Calculated properties

crystal  symmetry  theory  density [g/cm³]  mean distance to the nearest neighbour [Å]  lattice constant a [Å]  lattice constant b [Å]  lattice constant c [Å]  mean distance from Lu to its 7 nearest neighbours [Å]
orthorhombic Lu2CsF7  Cmmm  r²SCAN  6.066  2.260  6.869  11.38  4.312  2.191